formula & space group & lab value & functional & calculated band gap [eV] \\
\hline
WO3 & Pnma & WO3 (phase not stated): band gap = 2.6 eV (direct) & DD-RSH-CAM with spin-orbit coupling & 3.47 \\
AlTi$_4$Ge$_2$AsO$_{16}$ & Cmmm, orthorhombic & - & HSE06 & 2.91 \\
ordered Cd$_{0.8}$Zn$_{0.2}$Te & R3m, rhombohedral & Cd0.8Zn0.2Te (alloy, F-43m): optical gap = 1.57 eV (300 K, transmission cut-on energy, optical transmission) & r2SCAN+rVV10 & 1.15 \\
rhombohedral GeTe & - & optical gap = 0.8 eV (crystalline, approximate absorption edge, probably Burstein-shifted above the true gap) & rev-vdW-DF2 & 0.54 \\
RaAg2SiS4 & Ama2 & - & HSE06 & 2.45 \\
ordered Ga$_{0.25}$Al$_{0.75}$P & P6$_3$mc, hexagonal & - & HSE06 & 2.21 \\
Zr$_7$N$_8$ & Fmm2, orthorhombic & - & r2SCAN & 0.00 \\
CaAs$_2$O$_6$ & P-31m, trigonal & - & r2SCAN+rVV10 & 4.52 \\
Sc$_2$RuTe$_2$ & I-42d, tetragonal & - & HSE06 & 0.00 \\
Ga$_5$V$_4$O$_{16}$(PO$_4$)·H$_2$O & P1, triclinic & - & an optimally tuned hybrid with spin-orbit coupling & 6.26 \\
Li2SiTeS2 & Cmc21 & - & HSE06+D3 & 3.31 \\
MgNi2O4 & I41/amd & - & HSE06 & 1.97 \\
Ba$_2$WO$_2$N$_2$ & P2$_1$/c, monoclinic & - & HSE06 & 4.12 \\
tetragonal Na$_3$PO$_4$ & - & - & HSE06 & 6.18 \\
Ba$_2$BiAlS$_5$ & Pnma, orthorhombic & - & HSE06 & 3.33 \\
LuScO$_3$ & Pnma, orthorhombic & - & r2SCAN & 5.18 \\
Al$_4$W$_3$N$_8$ & P6$_3$/mmc, hexagonal & - & HSE06 & 0.06 \\
Ca$_4$Th$_3$Sn$_2$As$_8$ & R-3m, rhombohedral & - & HSE06 & 0.00 \\
Mg27Cd8SnTe36 & P-4m2 & - & HSEsol & 1.58 \\
PbSn(PO$_4$)$_2$ & P2$_1$/c, monoclinic & - & HSE06 & 5.76 \\
Ba$_4$Se$_3$ & R-3m, rhombohedral & - & r2SCAN+rVV10 & 0.00 \\
ScSnF$_5$·H$_2$O & Cm, monoclinic & - & HSE06 & 5.02 \\
2H-ZnSe & - & band gap = 2.8 eV (wurtzite) & an optimally tuned hybrid with spin-orbit coupling & 2.92 \\
CuAl2PN4 & I-4 & - & DD-r2SCANH with spin-orbit coupling & 4.10 \\
Ca$_6$BeTh$_6$F$_{30}$ & R-3, rhombohedral & - & r2SCAN+rVV10 & 0.97 \\
Ba$_2$Sb & I4/mmm, tetragonal & - & r2SCAN+rVV10 & 0.00 \\
NiPt$_4$Ga$_2$ & Ibam, orthorhombic & - & r2SCAN & 0.00 \\
Li31Zr16N31 & P3m1 & - & HSE06 & 1.53 \\
SrBeF$_4$ & P2$_1$/c, monoclinic & - & r2SCAN & 8.65 \\
CaZr$_4$Al$_2$C$_3$ & P-3m1, trigonal & - & r2SCAN & 0.00 \\
SiS$_2$ & Ibam, orthorhombic & - & HSE06 & 4.26 \\
orthorhombic Gd$_2$TiO$_5$ & - & - & HSE06 & 5.14 \\